Simulation summary

At the PBEsol+U level, a Fe dopant on a Zn site (Fe_Zn) in GaTlZnO4 (R3m, no. 160) (1-in-4 replacement) (remark: doubtful: the moment doesn't fit the electron count, so bands are partly filled on this k-mesh) shows a total spin moment per cell of 4.875 μ_B and a largest local spin magnetic moment μ_spin of 4.125 μ_B.

At the MACE-MPA-0 (machine-learned potential) level, In2Co4ZrHfSc2 (Amm2, no. 38) shows a cell volume per atom of 16.9 Å³ per atom.